First-principles data

Cd5 S3 Te2 (Imm2, no. 44) | r2SCAN | enthalpy of formation -0.69 eV/atom
Ga3 In1 P3 Sb1 (P3m1, no. 156) | HSE06 | electron effective mass 0.17 m_e
Al3 B1 P3 Sb1 (Amm2, no. 38) | r2SCAN (remark: without LO-TO splitting) | highest Γ-point phonon frequency 587 cm⁻¹
Ag2 Si2 Y1 (I4/mmm, no. 139) | PET-OMat-S (machine-learned potential) | volume per atom 18.6 A^3/atom
Na2 O1 P2 Pt2 S7 (Cm, no. 8) | r2SCAN (remark: doubtful) | electron effective mass 0.88 m_e
O6 Sb1 Y1 Zn2 (R3, no. 146) | PBEsol (remark: without LO-TO splitting) | highest Γ-point phonon frequency 680 cm⁻¹
Li2Be2PAs (P-6m2) | LDA | hole effective mass mh* harmonically averaged over directions 0.379 m_e
open-framework elemental silicon (Si24) (Cmcm, no. 63), +1% biaxial (010) strain at constant perpendicular cell length | DD-r²SCANH | computed energy gap 1.09 eV [measured: unstrained Si (open-framework Si24, Cmcm): band gap = 1.3 eV (quasidirect)]